Calculated properties

[SOGGA11] FeSi-type RuSi in P213, +0.5% uniaxial strain along [110] (remark: without LO-TO splitting): highest zone-center phonon frequency = 436 cm-1
[r²SCAN] CsKPdC₂ in P3m1 (remark: without LO-TO splitting): highest zone-center phonon frequency = 1862 cm-1